bilayer of GaSe-type GaInSe2 (Se-In-Ga-Se from the bottom) on SnSe2 in AbC BaaB stacking, sites lettered from the bottom, anions in capitals, strained to a common lattice | HSE06 on r2SCAN+rVV10 geometries (remark: not checked against measurements) | theoretical band-gap energy 1.31 eV